When Ca₃B₂N₄ [Immm] is calculated with r2SCAN, the V_zz(B) is -3.47 ×10²¹ V/m², the η_Q(B) is 0.03, the magnitude of the B quadrupole coupling constant is 3.40 MHz, the highest B NQR frequency is 1.70 MHz, the V_zz(N) is -1.73 ×10²¹ V/m² and the η_Q(N) is 0.41.
When BaAl₃Ge [I4mm] is calculated with r2SCAN, the V_zz(Ba) is 2.88 ×10²¹ V/m², the η_Q(Ba) is 0.00, the magnitude of the Ba quadrupole coupling constant is 16.4 MHz, the highest Ba NQR frequency is 8.21 MHz, the V_zz(Ge) is 1.88 ×10²¹ V/m² and the η_Q(Ge) is 0.00.
When HfTi₂S [Cmcm] is calculated with r2SCAN, the V_zz(Hf) is 23.3 ×10²¹ V/m², the η_Q(Hf) is 0.04, the magnitude of the Hf quadrupole coupling constant is 1900 MHz, the highest Hf NQR frequency is 407 MHz, the V_zz(Ti) is -2.43 ×10²¹ V/m² and the η_Q(Ti) is 0.24.
When CoMo₂Sb₂O₁₀ [C2/c] is calculated with r²SCAN+U, the V_zz(Co) is 8.83 ×10²¹ V/m², the η_Q(Co) is 0.70, the magnitude of the Co quadrupole coupling constant is 89.7 MHz, the highest Co NQR frequency is 18.2 MHz, the V_zz(Mo) is 8.87 ×10²¹ V/m² and the η_Q(Mo) is 0.76.
When MnBrCl [C2/m] is calculated with r²SCAN+U+rVV10, the V_zz(Mn) is 0.56 ×10²¹ V/m², the η_Q(Mn) is 0.07, the magnitude of the Mn quadrupole coupling constant is 4.49 MHz, the highest Mn NQR frequency is 1.35 MHz, the V_zz(Br) is -1.90 ×10²¹ V/m² and the η_Q(Br) is 0.60.
We ran r²SCAN+U on Ba₄CrSn₃O₁₂ [Im-3m] and found that its V_zz(Ba) is -3.30 ×10²¹ V/m², its η_Q(Ba) is 0.28, its magnitude of the Ba quadrupole coupling constant is 18.8 MHz, its highest Ba NQR frequency is 9.55 MHz, its V_zz(Cr) is 8.71 ×10²¹ V/m² and its η_Q(Cr) is 0.00.
When Ag₁₂SnTe₇ [R-3] is calculated with r²SCAN+rVV10, the V_zz(Sn) is -0.37 ×10²¹ V/m² and the η_Q(Sn) is 0.00.
We ran r2SCAN on LaRhAs₂ [R-3m] and found that its V_zz(La) is 5.08 ×10²¹ V/m², its η_Q(La) is 0.00, its magnitude of the La quadrupole coupling constant is 25.3 MHz, its highest La NQR frequency is 5.42 MHz, its V_zz(Rh) is -1.35 ×10²¹ V/m² and its η_Q(Rh) is 0.00.
When SrIr₂Sn₂ [I4/mmm] is calculated with r2SCAN, the V_zz(Sr) is 7.87 ×10²¹ V/m², the η_Q(Sr) is 0.00, the magnitude of the Sr quadrupole coupling constant is 58.0 MHz, the highest Sr NQR frequency is 9.67 MHz, the V_zz(Sn) is -2.93 ×10²¹ V/m² and the η_Q(Sn) is 0.00.
When CsDyZnS₃ [Cmcm] is calculated with r²SCAN+rVV10, the V_zz(Cs) is 6.78 ×10²¹ V/m², the η_Q(Cs) is 0.45, the magnitude of the Cs quadrupole coupling constant is 0.562 MHz, the highest Cs NQR frequency is 0.118 MHz, the V_zz(Zn) is -4.69 ×10²¹ V/m² and the η_Q(Zn) is 0.05.
When HfCr₄Al [F-43m] is calculated with r2SCAN, the V_zz(Hf) is 3.45 ×10²¹ V/m², the η_Q(Hf) is 0.69, the magnitude of the Hf quadrupole coupling constant is 281 MHz, the highest Hf NQR frequency is 57.2 MHz, the V_zz(Cr) is -3.29 ×10²¹ V/m² and the η_Q(Cr) is 0.74.
When Sr₂IrPdAl₄ [Amm2] is calculated with r2SCAN, the V_zz(Pd) is 8.14 ×10²¹ V/m², the η_Q(Pd) is 0.20, the magnitude of the Pd quadrupole coupling constant is 130 MHz and the highest Pd NQR frequency is 38.7 MHz.
When Ir₄Zn₂GaGe [P4/mmm] is calculated with r2SCAN, the V_zz(Ga) is -0.21 ×10²¹ V/m², the η_Q(Ga) is 0.00, the magnitude of the Ga quadrupole coupling constant is 0.864 MHz, the highest Ga NQR frequency is 0.432 MHz, the V_zz(Ge) is 0.26 ×10²¹ V/m² and the η_Q(Ge) is 0.00.
When Sc₆GeC₂S₃ [C2/m] is calculated with r2SCAN, the V_zz(Ge) is 9.79 ×10²¹ V/m², the η_Q(Ge) is 0.48, the magnitude of the Ge quadrupole coupling constant is 46.4 MHz, the highest Ge NQR frequency is 7.58 MHz, the V_zz(C) is -0.26 ×10²¹ V/m² and the η_Q(C) is 0.84.
When C₈H₁₆Cl₂S₂Se [C2/c] is calculated with r²SCAN+rVV10, the V_zz(Se) is -98.3 ×10²¹ V/m², the η_Q(Se) is 0.16, the V_zz(S) is -14.4 ×10²¹ V/m², the η_Q(S) is 0.90, the magnitude of the S quadrupole coupling constant is 24.1 MHz and the highest S NQR frequency is 13.6 MHz.
When TiV₂Ru₃ [P4/mmm] is calculated with r2SCAN, the V_zz(Ti) is 0.27 ×10²¹ V/m², the η_Q(Ti) is 0.00, the magnitude of the Ti quadrupole coupling constant is 1.63 MHz, the highest Ti NQR frequency is 0.350 MHz, the V_zz(V) is -0.44 ×10²¹ V/m² and the η_Q(V) is 0.00.
When CoAl₃ [P4₂/mnm] is calculated with r2SCAN, the V_zz(Co) is 2.70 ×10²¹ V/m², the η_Q(Co) is 0.22, the magnitude of the Co quadrupole coupling constant is 27.5 MHz and the highest Co NQR frequency is 5.86 MHz.
We ran r²SCAN+rVV10 on CsYbTe₄ [P4/nbm] and found that its V_zz(Cs) is -6.97 ×10²¹ V/m², its η_Q(Cs) is 0.00, its magnitude of the Cs quadrupole coupling constant is 0.578 MHz, its highest Cs NQR frequency is 0.124 MHz, its V_zz(Te) is 65.4 ×10²¹ V/m² and its η_Q(Te) is 0.54.
When TiRhSi [P-62m] is calculated with r2SCAN, the V_zz(Ti) is 0.46 ×10²¹ V/m², the η_Q(Ti) is 0.05, the magnitude of the Ti quadrupole coupling constant is 2.76 MHz, the highest Ti NQR frequency is 0.592 MHz, the V_zz(Rh) is -1.33 ×10²¹ V/m² and the η_Q(Rh) is 0.39.
We ran r2SCAN on Bi₂O₂Se (bismuth oxyselenide) [I4/mmm] and found that its V_zz(Bi) is -14.1 ×10²¹ V/m², its η_Q(Bi) is 0.00, its magnitude of the Bi quadrupole coupling constant is 144 MHz, its highest Bi NQR frequency is 24.0 MHz, its V_zz(O) is 0.073 ×10²¹ V/m² and its η_Q(O) is 0.00.
We ran r2SCAN on Ti3Nb [Pmmn] and found that its V_zz(Nb) is -3.71 ×10²¹ V/m², its η_Q(Nb) is 0.67, its magnitude of the Nb quadrupole coupling constant is 28.7 MHz and its highest Nb NQR frequency is 4.61 MHz.
We ran r2SCAN on ordered TiIrGa₀.₅Al₀.₅ [P-6m2] and found that its V_zz(Ti) is -0.65 ×10²¹ V/m², its η_Q(Ti) is 0.01, its magnitude of the Ti quadrupole coupling constant is 3.87 MHz, its highest Ti NQR frequency is 0.829 MHz, its V_zz(Ga) is 6.57 ×10²¹ V/m² and its η_Q(Ga) is 0.00.
When LiMnO₄·3H₂O [P6₃mc] is calculated with r²SCAN+rVV10, the V_zz(Li) is 0.038 ×10²¹ V/m², the η_Q(Li) is 0.00, the magnitude of the Li quadrupole coupling constant is 0.037 MHz, the highest Li NQR frequency is 0.018 MHz, the V_zz(Mn) is -0.30 ×10²¹ V/m² and the η_Q(Mn) is 0.00.
We ran r2SCAN on Pd₅Cu₂In [I4/mmm] and found that its V_zz(Cu) is 1.96 ×10²¹ V/m², its η_Q(Cu) is 0.17, its magnitude of the Cu quadrupole coupling constant is 10.4 MHz, its highest Cu NQR frequency is 5.25 MHz, its V_zz(In) is -3.34 ×10²¹ V/m² and its η_Q(In) is 0.00.